{"formula": "body-centered cubic Ta", "case": "defect pair of a single vacancy and a vanadium substitutional, ground-state configuration along the migration path", "xc": "DFT (PBEsol)", "remark": "a rival form or path lies close; this method missed its lab check", "P_min, lowest principal value of the elastic dipole tensor P_ij (P > 0 for expansion) [eV]": -16.1, "median of the three elastic dipole tensor eigenvalues (positive when the crystal tends to expand) [eV]": -16.1, "largest eigenvalue of the defect force-dipole tensor (positive when the defect expands the lattice) [eV]": -15.6}
{"formula": "RuO4 on CO-precovered Ru(10-15) (8.9 CO/nm²)", "case": "1.35 nm² surface supercell", "xc": "r2SCAN+rVV10//rev-vdW-DF2", "remark": "the same calculation in rev-vdW-DF2 missed its lab check on clean surfaces; the layer rearranges into a higher form than its reference, and a lower one may exist; the search may have missed a lower arrangement of the layer", "adsorbate binding energy (negative = attractive) [eV]": -5.11}
{"formula": "a-ZrO2/a-Al2O3 stack", "case": "O atom (bonded to 3 Zr at 2.07 to 2.15 Å; 2.0 Å from the defect's centre; 3.9 Å into the amorphous ZrO2 from the interface) at an O vacancy (charge +2; 5.7 Å into the amorphous ZrO2 from the interface) in a stack", "xc": "PBEsol ΔSCF on HSE06 geometries", "remark": "atoms' shifts narrowly missed their lab check; one small model of the interface; includes a wider rearrangement of the stack", "O 1s binding energy shift relative to the average inside the defect-free amorphous ZrO2 [eV]": 0.84, "initial-state O 1s CLS vs. the mean line of the defect-free a-ZrO2 interior [eV]": 0.80, "total minus initial-state O 1s BE shift, both measured from the mean line inside the amorphous ZrO2 with the defect absent [eV]": 0.04}
{"formula": "Al_4 on a bare (110)-oriented rutile TiO2 substrate", "case": "most favorable adsorption geometry found, cluster unreacted with the surface", "xc": "HSE06+D3(BJ)//r2SCAN+rVV10", "remark": "the same calculation in r2SCAN+rVV10 missed its lab check; an atom lies within the surface; the lowest form lies wholly beneath the top layer; the intact adatom is only metastable; the program warned about an electronic state; depends on the slab's thickness", "energy gain per atom on clustering of isolated adatoms (positive if clustering is favourable) [eV]": 0.29}